First-principles data

With DFT-HSE06, we obtain for monoclinic GeSiN2O (space group Cc, monoclinic) a minimum nearest-neighbour distance of 1.620 Å.

Calculations on monoclinic Sr4BiBr5 (space group C2/m, monoclinic) with DFT-HSE06 yield a minimum nearest-neighbour distance of 3.068 Å.

Calculations on monoclinic Sr2Ni2As2N (space group C2/m, monoclinic) with DFT-r2SCAN yield a minimum nearest-neighbour distance of 1.797 Å.

Calculations on fergusonite LaNbO4 with DFT-HSE06 yield a minimum nearest-neighbour distance of 1.840 Å.

With DFT-HSE06, we obtain for monoclinic MgCd2STe2 (space group Cm, monoclinic) a minimum nearest-neighbour distance of 2.440 Å.

With DFT-r2SCAN, we obtain for Rb2TaF2Br4 (space group C2/m) a minimum nearest-neighbour distance of 1.911 Å.

Calculations on monoclinic Sc2Hf2N3 (space group C2/m, monoclinic) with DFT-r2SCAN yield a minimum nearest-neighbour distance of 2.192 Å.

Calculations on monoclinic Ru3Co2Ni2 (space group Cm, monoclinic) with DFT-PBEsol yield a minimum nearest-neighbour distance of 2.481 Å.

Calculations on monoclinic Ag2GaS3 (space group Cc, monoclinic) with DFT-r2SCAN yield a minimum nearest-neighbour distance of 2.262 Å.

Calculations on monoclinic Ba6NO3F2 (space group C2/m, monoclinic) with DFT-r2SCAN yield a minimum nearest-neighbour distance of 2.681 Å.

Calculations on monoclinic KBr2 (space group C2/m, monoclinic) with DFT-PBEsol yield a minimum nearest-neighbour distance of 2.540 Å.

Calculations on monoclinic K2ZrF6 (space group C2/c, monoclinic) with DFT-HSE06 yield a minimum nearest-neighbour distance of 2.044 Å.

With DFT-HSE06, we obtain for monoclinic K2RuBr6 (space group C2/m, monoclinic) a minimum nearest-neighbour distance of 2.459 Å.

Calculations on monoclinic Pb3CdSnTe5 (space group Cm, monoclinic) with DFT-HSE06 yield a minimum nearest-neighbour distance of 3.079 Å.

Calculations on monoclinic Al2B2N3As (space group Cm, monoclinic) with DFT-r2SCAN yield a minimum nearest-neighbour distance of 1.456 Å.

Calculations on monoclinic V2IrTe6 (space group C2/m, monoclinic) with DFT-PBEsol yield a minimum nearest-neighbour distance of 2.637 Å.

Calculations on monoclinic Cs2Li3I5 (space group C2/m, monoclinic) with DFT-HSE06 yield a minimum nearest-neighbour distance of 2.712 Å.

With DFT-r2SCAN, we obtain for monoclinic ZrTi4Mn (space group C2/m, monoclinic) a minimum nearest-neighbour distance of 2.416 Å.

With DFT-HSE06, we obtain for monoclinic LiPoO2Br (space group P21/m, monoclinic) a minimum nearest-neighbour distance of 1.915 Å.

Calculations on monoclinic CaMg2Cu2 (space group C2/m, monoclinic) with DFT-r2SCAN yield a minimum nearest-neighbour distance of 2.429 Å.

With DFT-HSE06, we obtain for RhSbO4 (space group P21/c) a minimum nearest-neighbour distance of 1.949 Å.

Calculations on monoclinic In3AlN3P (space group Cm, monoclinic) with DFT-r2SCAN yield a minimum nearest-neighbour distance of 1.888 Å.

Calculations on monoclinic Ta3Mo (space group P21/m, monoclinic) with DFT-r2SCAN yield a minimum nearest-neighbour distance of 2.704 Å.

Calculations on monoclinic K2TiBr4I2 (space group C2/m, monoclinic) with DFT-HSE06 yield a minimum nearest-neighbour distance of 2.497 Å.